First-principles data

formula; symmetry; theory; vibrational free energy at 50 K [meV per atom]; vibrational free energy at 100 K [meV per atom]; vibrational free energy at 200 K [meV per atom]; vibrational free energy at 298 K [meV per atom]; vibrational free energy at 600 K [meV per atom]; vibrational free energy at 1000 K [meV per atom]
La2 O4 Zn1; Pnma; r²SCAN; 50; 48; 34; 12; -95; -295
Ba3 Co1 O6 Sc1; R-3c; r2SCAN+U; 55; 52; 41; 22; -77; -265
Fe1 Mo1 O6 Ta1; P4₂nm; r2SCAN+U; 67; 65; 56; 40; -46; -215
Au1 F4 Na1; I4/mcm; r²SCAN; 47; 44; 29; 4; -110; -320
B1 O9 Tb3 W1; P6₃; r²SCAN; 76; 74; 65; 48; -37; -203
WMo3; R-3m; r²SCAN; 35; 33; 18; -8; -128; -347
O4 Pd1 Ti1; Cmmm; r²SCAN; 74; 73; 66; 53; -23; -177
B1 Cr1 O4 Pb1; Pnma; r2SCAN+U; 87; 86; 77; 62; -16; -172
perovskite SmRhO₃; -; r²SCAN; 63; 61; 52; 34; -55; -229
Fe1 Li1 O7 P2; P2₁; r2SCAN+U; 94; 93; 87; 74; 6; -136
Ag1 Cr1 F6 Mg1; P-31c; r2SCAN+U; 54; 51; 38; 17; -86; -279
Ag1 B1 O6 Si2; C2/c; r²SCAN; 100; 98; 90; 76; 5; -139
Ag4TiTe4; I-42m; r2SCAN+rVV10; 19; 11; -20; -62; -236; -525
hexagonal LaBr₃; -; r2SCAN+rVV10; 19; 13; -15; -54; -218; -496
NaNi(SO₄)F·2H₂O; P2₁/m; r2SCAN+U; 147; 146; 138; 125; 55; -83
Sr2ScF7; P21/c; r²SCAN; 47; 45; 33; 11; -95; -293
rocksalt MnTe; Fm-3m; r2SCAN+rVV10; 18; 12; -17; -57; -224; -507
Hf7ZrO16; I-4m2; r²SCAN; 67; 65; 54; 37; -53; -227
perovskite TmCoO₃; -; r2SCAN+U; 71; 70; 63; 48; -31; -191
low albite (NaAlSi₃O₈); -; r²SCAN; 95; 94; 86; 73; 1; -144
Ba1 F7 Ta1; P2₁/m; r²SCAN; 51; 48; 33; 9; -102; -306
Ag1 F5 Sr1; C2/c; r²SCAN; 41; 37; 20; -7; -131; -353
Cd2 Mg1 O3; Cmc2₁; r²SCAN; 56; 53; 40; 19; -83; -275
As2 S4 Sr1; P1; r2SCAN+rVV10; 34; 29; 9; -22; -157; -396
spinel MnCr₂S₄; Fd-3m; r²SCAN; 45; 44; 32; 11; -93; -290
BaSn2O3; C2; r²SCAN; 45; 40; 22; -5; -129; -351
B6 Ba3 O16 Si2; P-1; r²SCAN; 105; 104; 97; 85; 19; -118
Se2 Sm1 Tl1; R-3m; r2SCAN+rVV10; 17; 8; -23; -66; -243; -537
Mg6 O8 Ti1; Fm-3m; r²SCAN; 74; 73; 69; 57; -12; -159
Ca1 Mo1 O6 Sb1; C2/c; r2SCAN+U; 69; 67; 58; 42; -43; -210
Mg3ZnSe4; P-43m; r2SCAN+rVV10; 33; 29; 10; -19; -152; -387
B2 Co3 Ho1; P6/mmm; r²SCAN; 57; 56; 45; 27; -68; -250